Simulation summary

DD-PBE0 predicts that substitutional F on the O site in amorphous Ga-Zn-O (Ga:Zn = 5:1) (site average) (remark: a learned potential made the glass; not checked against measurements) has a Fermi level, counted upwards from the conduction band minimum, at which the ion takes two electrons and parts into a neutral O vacancy and a distant ion (charge +1) of -0.60 eV.